{"compound": "Al3InC3", "space_group": "P-6m2", "system": "C-site N (4-fold site), on 1 of 12 sublattice sites", "method": "SCAN", "D(E) averaged from about 0.4 eV below to about 0.4 eV above EF [states/eV per atom]": 0.183}
{"compound": "Th2AsPTe2", "space_group": "P-4m2", "method": "LDA", "D(E) averaged from about 0.4 eV below to about 0.4 eV above EF [states/eV per atom]": 0.281}
{"compound": "AlNbHfC", "space_group": "P-6m2", "system": "Nb-site Zr (site 1 of 2), 25% Zr substitution", "method": "PBE", "D(E) averaged from about 0.4 eV below to about 0.4 eV above EF [states/eV per atom]": 0.344}
{"compound": "ordered W0.25Mo0.75C", "space_group": "P63/mmc", "system": "C-site Cl (next to 6 Mo), on 1 of 16 sublattice sites", "method": "PW91", "D(E) averaged from about 0.4 eV below to about 0.4 eV above EF [states/eV per atom]": 0.317}
{"compound": "ordered WGe0.5Si1.5", "space_group": "Cm", "system": "Ge-site Ga, 16.7% Ga substitution", "method": "LAK", "D(E) averaged from about 0.4 eV below to about 0.4 eV above EF [states/eV per atom]": 0.164}
{"compound": "PrBa2SbO6", "space_group": "Fm-3m", "method": "revTPSS", "remark": "doubtful: the cells may be in different spin or electronic states, so their differences needn't come from the stated change", "D(E) averaged from about 0.4 eV below to about 0.4 eV above EF [states/eV per atom]": 0.428, "spin polarization near the Fermi level [%]": 99.90, "highest spin moment of any atom [μ_B]": 1.898}
{"compound": "Li2MgHg", "space_group": "P4/mmm", "method": "PBEsol", "D(E) averaged from about 0.4 eV below to about 0.4 eV above EF [states/eV per atom]": 0.369}
{"compound": "AlNiAg", "space_group": "I4mm", "system": "Ni-site Zn, on 1 of 9 sublattice sites", "method": "PBEsol", "D(E) averaged from about 0.4 eV below to about 0.4 eV above EF [states/eV per atom]": 0.387}
{"compound": "NbTiBa2O6", "space_group": "Cmmm", "system": "O-site P (next to 2 Ti), on 1 of 18 sublattice sites", "method": "PBEsol", "D(E) averaged from about 0.4 eV below to about 0.4 eV above EF [states/eV per atom]": 0.178}
{"compound": "ordered NbW0.5Mo0.5Se4", "space_group": "Pmm2", "method": "optB88-vdW", "D(E) averaged from about 0.4 eV below to about 0.4 eV above EF [states/eV per atom]": 0.476}
{"compound": "WMoAl10", "space_group": "P312", "system": "neutral Al vacancy (site 2 of 5), 36-atom cell", "method": "r2SCAN", "D(E) averaged from about 0.4 eV below to about 0.4 eV above EF [states/eV per atom]": 0.250}
{"compound": "Cd3SSe2", "space_group": "P-3m1", "method": "LDA", "remark": "doubtful", "D(E) averaged from about 0.4 eV below to about 0.4 eV above EF [states/eV per atom]": 0.173}
{"compound": "ordered Ge0.25Si0.75", "space_group": "R-3", "system": "neutral missing Si atom, 32 atoms per supercell", "method": "PBE", "D(E) averaged from about 0.4 eV below to about 0.4 eV above EF [states/eV per atom]": 0.192}
{"compound": "ordered Hf0.5Zr0.5H2", "space_group": "Imma", "system": "Zr-site Ti (site 2 of 2), on 1 of 4 sublattice sites", "method": "r2SCAN", "D(E) averaged from about 0.4 eV below to about 0.4 eV above EF [states/eV per atom]": 0.230}
{"compound": "Si8Ge3C3Sn2", "space_group": "P3m1", "method": "LDA", "D(E) averaged from about 0.4 eV below to about 0.4 eV above EF [states/eV per atom]": 0.212}
{"compound": "WNb2TaC2", "space_group": "P3m1", "system": "neutral missing Ta atom, 24 atoms per supercell", "method": "LDA", "D(E) averaged from about 0.4 eV below to about 0.4 eV above EF [states/eV per atom]": 0.451}
{"compound": "SnCSi6", "space_group": "R3m", "method": "LDA", "D(E) averaged from about 0.4 eV below to about 0.4 eV above EF [states/eV per atom]": 0.145}
{"compound": "NbW2CN2", "space_group": "P-6m2", "method": "PBEsol", "remark": "doubtful", "D(E) averaged from about 0.4 eV below to about 0.4 eV above EF [states/eV per atom]": 0.271}
{"compound": "TaSiC2", "space_group": "P3m1", "system": "C-site P (next to 3 Si and 1 Ta), on 1 of 18 sublattice sites", "method": "PBE", "D(E) averaged from about 0.4 eV below to about 0.4 eV above EF [states/eV per atom]": 0.353}
{"compound": "pyrite iridium(IV) oxide", "system": "Ir-site In, on 1 of 8 sublattice sites", "method": "r2SCAN", "D(E) averaged from about 0.4 eV below to about 0.4 eV above EF [states/eV per atom]": 0.588}
{"compound": "Bi13O20", "space_group": "I23", "method": "MS2", "remark": "doubtful: the average over energy may be far from the value at the Fermi level itself, and can even change the other way", "D(E) averaged from about 0.4 eV below to about 0.4 eV above EF [states/eV per atom]": 0.085}
{"compound": "ordered Ba0.5Sr0.5NbO3", "space_group": "P4/mmm", "method": "PBEsol", "D(E) averaged from about 0.4 eV below to about 0.4 eV above EF [states/eV per atom]": 0.247}
{"compound": "ordered Hf0.2Ti0.8N", "space_group": "R-3m", "system": "neutral H at an interstitial site, 40 atoms per supercell", "method": "PBE", "D(E) averaged from about 0.4 eV below to about 0.4 eV above EF [states/eV per atom]": 0.381}
{"compound": "AgCr2Te4", "space_group": "I41/amd", "system": "Ag-site Bi, on 1 of 4 sublattice sites", "method": "PBEsol", "remark": "doubtful", "D(E) averaged from about 0.4 eV below to about 0.4 eV above EF [states/eV per atom]": 0.294, "spin polarization near the Fermi level [%]": 46.91}
{"compound": "millerite (nickel sulphide)", "space_group": "R3m", "system": "neutral missing S atom, 30 atoms per supercell", "method": "PBE", "D(E) averaged from about 0.4 eV below to about 0.4 eV above EF [states/eV per atom]": 0.557}
{"compound": "Ta8C5", "space_group": "R-3m", "method": "r2SCAN", "D(E) averaged from about 0.4 eV below to about 0.4 eV above EF [states/eV per atom]": 0.409}
{"compound": "NiPtMnCo2Fe5", "space_group": "Pm", "method": "PBE", "D(E) averaged from about 0.4 eV below to about 0.4 eV above EF [states/eV per atom]": 1.027, "spin polarization near the Fermi level [%]": -23.06, "highest spin moment of any atom [μ_B]": 2.719}
{"compound": "rutile ruthenia", "system": "O-site As, on 1 of 16 sublattice sites", "method": "PBE", "D(E) averaged from about 0.4 eV below to about 0.4 eV above EF [states/eV per atom]": 0.647}
{"compound": "HfZrSe3Te", "space_group": "P3m1", "system": "S substituting for Te, 1 in 4", "method": "r2SCAN+D3(BJ)", "remark": "doubtful: the average over energy may be far from the value at the Fermi level itself, and can even change the other way", "D(E) averaged from about 0.4 eV below to about 0.4 eV above EF [states/eV per atom]": 0.114}
{"compound": "B2 nickel monoaluminide", "method": "r2SCAN", "D(E) averaged from about 0.4 eV below to about 0.4 eV above EF [states/eV per atom]": 0.420}
{"compound": "Ca2Mg3Si", "space_group": "R-3m", "method": "revPBE", "D(E) averaged from about 0.4 eV below to about 0.4 eV above EF [states/eV per atom]": 0.619}
{"compound": "Al6AgAuLa2", "space_group": "P4mm", "method": "r2SCAN", "D(E) averaged from about 0.4 eV below to about 0.4 eV above EF [states/eV per atom]": 0.257}